| crystal | symmetry | theory | plasma energy ħω_p [eV] | ⟨v_F²⟩^(1/2) [×10⁶ m/s] | density of states at the Fermi level for both spins [per eV per atom] | electron-phonon coupling parameter λep | transport electron-phonon coupling constant | median phonon energy weighted by α_tr²F(ω)/ω [meV] |
|---|---|---|---|---|---|---|---|---|
| Ca2 In1 N1 | Cmcm | r²SCAN | 2.8 | 0.48 | 0.30 | 0.86 | 0.81 | 4.8 |